Simulation summary

At the r2SCAN level, a Cs2TeO4(101) slab (Pnma) (terminated by 2 O over Cs) shows a calculated energy gap at the surface of 3.24 eV. At the r²SCAN with HSE06 band edges level, O vacancy in MgHfMoO6 (P42nm) (site 4c at 0.21 0.21 0.17, in the growth that favours it most) (remark: further charges may be stable) shows a defect formation energy with E_F halfway between the VBM and CBM of -0.48 eV. At the HSE06 level, interstitial H in trigonal Se (P3121) shows a (+/0) donor level above the valence band of 0.75 eV, a (+/0) donor level below the conduction band of 0.82 eV, a (0/-) acceptor level above the valence band of 0.90 eV and a (0/-) acceptor level below the conduction band of 0.67 eV. At the HSE06 level, F substituting for O in Al2Si2O7 (C2/c) (8f site at (0.21, 0.42, 0.11)) shows a (+/-) transition level above the valence band of 5.29 eV and a (+/-) transition level below the conduction band of 1.90 eV. According to r2SCAN, a Chevrel-phase BaMo6S8(01-12) slab (terminated by a half layer of S over Mo) has a vacuum work function of 4.98 eV. According to r2SCAN, an AgMnS2(110) slab (C2/m) (terminated by S over AgMn) has an isotropic part of the surface stress tensor (positive for tension) of 1.7 N/m. According to r²SCAN+rVV10, the (011) surface of C24H32CuN4O6 (P-1) (ending in H (out of 3 H) over 2 H (out of 3 H) and 2 H) has an isotropic part of the surface stress tensor (positive for tension) of 0.2 N/m. According to r²SCAN+rVV10, an Y5Sb3(10-10) slab (P6_3/mcm) (terminated by Sb over Y) has an isotropic part of the surface stress tensor (positive for tension) of 1.3 N/m. At the r2SCAN level, a self-trapped hole in BaY2O4 (Pnma) shows an energy gain upon self-trapping of 0.46 eV, a level position above the VBM of 1.60 eV, an energy cost of the lattice distortion of 1.14 eV and a hopping activation energy E_a of 0.06 eV. According to r²SCAN with HSE06 band edges, Al substituting for Si in Zn2SiO4 (I-42d) (at the chemical potential limit most favorable to the defect) (remark: further charges may be stable) has a defect formation energy with E_F halfway between the VBM and CBM of 1.48 eV. According to r2SCAN, a SrVHTeO6(001) slab (P2_1/c) (terminated by O over O and Sr) has an E − E_VBM of occupied surface states of 0.10 eV and an isotropic part of the surface stress tensor (positive for tension) of 0.6 N/m. At the r2SCAN level, a K2H7P3O9(101) slab (P-1) (terminated by H (out of HO) over O, H, HO, P, O (out of HO) and P, from the bulk band edges) shows a valence band maximum below the vacuum level of 7.28 eV.